DFT results

According to HSE06 + spin-orbit coupling, free holes in sulphotsumoite (Bi3Te2S) has a Seebeck coefficient at 600 K (doping 1e+18 per cm³) of 24 μV/K and a Seebeck coefficient at 600 K (doping 1e+19 per cm³) of 29 μV/K. At the r²SCAN + spin-orbit coupling level, negative charge carriers (e⁻) in beta-InSe shows a Seebeck coefficient at 600 K (doping 1e+20 per cm³) of -53 μV/K. At the HSE06 + spin-orbit coupling level, free holes in Cs2TeOF4 [Cmcm, No. 63] (remark: The holes are so heavy that they may hop rather than move in bands, which the calculation assumes) shows a Seebeck coefficient at 600 K (doping 1e+18 per cm³) of 845 μV/K, a Seebeck coefficient at 600 K (doping 1e+19 per cm³) of 646 μV/K, a Seebeck coefficient at 600 K (doping 1e+20 per cm³) of 448 μV/K and a Seebeck coefficient at 600 K (doping 1e+21 per cm³) of 247 μV/K. At the HSE06 + spin-orbit coupling level, negative charge carriers (e⁻) in ZrSiTe [P4/nmm, No. 129] shows a Seebeck coefficient at 600 K (doping 1e+20 per cm³) of -9 μV/K and a Seebeck coefficient at 600 K (doping 1e+21 per cm³) of -4 μV/K. At the HSE06 + spin-orbit coupling level, free holes in LaSb5O12 [R-3m, No. 166] shows a Seebeck coefficient at 600 K (doping 1e+18 per cm³) of 777 μV/K, a Seebeck coefficient at 600 K (doping 1e+19 per cm³) of 578 μV/K, a Seebeck coefficient at 600 K (doping 1e+20 per cm³) of 381 μV/K and a Seebeck coefficient at 600 K (doping 1e+21 per cm³) of 188 μV/K. At the r²SCAN + spin-orbit coupling level, negative charge carriers (e⁻) in ordered In0.5Ga2.5As2 [R3m, No. 160] (remark: The undoped crystal's own electrons and holes change the coefficient by 10 μV/K or more up to 10²¹ per cm³ at 300 K, up to 10²¹ at 600 K and up to 10²¹ at 900 K, and the second set's often at heavier doping and lower temperature too. Those values hang on the overlap, and on giving electrons and holes the same relaxation time. r2SCAN can close a real gap. HSE06 gives these bands no gap) shows a Seebeck coefficient at 600 K (doping 1e+18 per cm³) of -6 μV/K and a Seebeck coefficient at 600 K (doping 1e+19 per cm³) of -6 μV/K. At the HSE06 + spin-orbit coupling level, free holes in Na2PdH4 [I4/mmm, No. 139] shows a Seebeck coefficient at 600 K (doping 1e+18 per cm³) of 781 μV/K, a Seebeck coefficient at 600 K (doping 1e+19 per cm³) of 583 μV/K, a Seebeck coefficient at 600 K (doping 1e+20 per cm³) of 386 μV/K and a Seebeck coefficient at 600 K (doping 1e+21 per cm³) of 198 μV/K. According to HSE06 + spin-orbit coupling, holes in 6H-CdI2 [P3m1] has a Seebeck coefficient at 600 K (doping 1e+18 per cm³) of 688 μV/K, a Seebeck coefficient at 600 K (doping 1e+19 per cm³) of 490 μV/K, a Seebeck coefficient at 600 K (doping 1e+20 per cm³) of 302 μV/K and a Seebeck coefficient at 600 K (doping 1e+21 per cm³) of 141 μV/K. At the r²SCAN + spin-orbit coupling level, negative charge carriers (e⁻) in Lu2Si2O7 [P43212, No. 96] shows a Seebeck coefficient at 600 K (doping 1e+21 per cm³) of -48 μV/K. According to HSE06 + spin-orbit coupling, holes in FeTa2S6 [Cm] has a Seebeck coefficient at 600 K (doping 1e+18 per cm³) of 709 μV/K, a Seebeck coefficient at 600 K (doping 1e+19 per cm³) of 511 μV/K, a Seebeck coefficient at 600 K (doping 1e+20 per cm³) of 313 μV/K and a Seebeck coefficient at 600 K (doping 1e+21 per cm³) of 132 μV/K. According to HSE06 + spin-orbit coupling, free holes in kyawthuite (BiSbO4) [C2/c, No. 15] has a Seebeck coefficient at 600 K (doping 1e+18 per cm³) of 822 μV/K, a Seebeck coefficient at 600 K (doping 1e+19 per cm³) of 623 μV/K, a Seebeck coefficient at 600 K (doping 1e+20 per cm³) of 425 μV/K and a Seebeck coefficient at 600 K (doping 1e+21 per cm³) of 225 μV/K. At the HSE06 + spin-orbit coupling level, free holes in TiSe3 [P21/m, No. 11] shows a Seebeck coefficient at 600 K (doping 1e+18 per cm³) of 4 μV/K.